DFT results

* regular network Ga-O bond near the interface of a-InGa$_3$Zn$_2$O$_8$ with an a-Al$_2$O$_3$ overlayer, 0.9 Å into the amorphous InGa3Zn2O8 from interface 2, total charge 0, reaction: Ga-O + H2 → Ga-H + H-O: r²SCAN+rVV10 (remark: one path at one site in one model; not checked against measurements) forward barrier 0.98 eV, reverse barrier 0.29 eV, reaction energy (final less initial state) 0.69 eV
* gas-phase atomization of VBr to V + Br: r²SCAN-D4//ωB97X-D3(BJ) (remark: not checked against measurements; includes a large, rough spin-orbit shift; a ground state's spin is unsure) bond dissociation energy at 0 K 4.35 eV